{"formula": "Ga6Cu4Sr", "sg": "P-6m2, no. 187", "xc": "r2SCAN meta-GGA", "energy of formation [eV/atom]": -0.2}
{"formula": "OsTiLaO6", "sg": "P312, no. 149", "xc": "r2SCAN meta-GGA", "energy of formation [eV/atom]": -2.6}
{"formula": "In2Pd3Ce", "sg": "Pnma, no. 62", "xc": "r2SCAN meta-GGA", "energy of formation [eV/atom]": -0.8}
{"formula": "Ga16Rh7Ti6", "sg": "Fm-3m, no. 225", "xc": "r2SCAN meta-GGA", "energy of formation [eV/atom]": -0.6}
{"formula": "NpInLiBr6", "sg": "P-31c, no. 163", "xc": "r²SCAN+rVV10", "energy of formation [eV/atom]": -1.5}
{"formula": "Na2CoC2O6", "sg": "P-1, no. 2", "xc": "r²SCAN+U", "energy of formation [eV/atom]": -1.8}
{"formula": "AgCrTiS4", "sg": "Cm", "xc": "r2SCAN meta-GGA", "energy of formation [eV/atom]": -1.1}
{"formula": "InPt3Sc4", "sg": "P4/mmm, no. 123", "xc": "r2SCAN meta-GGA", "energy of formation [eV/atom]": -1.1}
{"formula": "C26H22Br2N2O4", "sg": "P-1, no. 2", "xc": "r²SCAN+rVV10", "energy of formation [eV/atom]": -0.2}
{"formula": "BiPd3", "sg": "Pmma, no. 51", "xc": "r2SCAN meta-GGA", "energy of formation [eV/atom]": -0.2}
{"formula": "Sn3SeS2", "sg": "Immm, no. 71", "xc": "r²SCAN+rVV10", "energy of formation [eV/atom]": -0.4}
{"formula": "Ni9Si2Sb", "sg": "P4/mmm, no. 123", "xc": "r2SCAN meta-GGA", "energy of formation [eV/atom]": -0.3}